r2SCAN+rVV10 gives the reaction AlCl3(g) → AlCl2* + Cl* (dissociative adsorption) at the two atoms of one dimer (bare Si and bare Si) on otherwise H-covered Si(001)-2×1 (2.36 nm² cell) a zero-point correction to the adsorption energy before reaction of 0.04 eV and a zero-point correction to the reaction energy (from the separated reactants to the product) of 0.04 eV.
r2SCAN+rVV10 predicts that the reaction O-AlEt2* + H → O-AlEt(CH2CH2)* + H2 (hydrogen abstraction by a radical; following O-H* + AlEt3 → O-AlEt2* + C2H6; the grafted Al is bonded to one O and one OH of the surface) on α-cristobalite SiO2(101) surface with 4.9 single silanol groups/nm² (1.63 nm² surface cell) (remark: no other adsorption site was searched) has a zero-point correction to the adsorption energy before reaction of 0.01 eV.